Computed values

Formula, Symmetry, Case, Theory, Density of states within about 0.4 eV of the Fermi level [states/eV per atom]
monoclinic TaMo3Se7Te, #8, -, rev-vdW-DF2, 0.372
Hf4Zr3CN6, Cm, "O substituting for N (site 6 of 6), 1 in 18", HSE, 0.262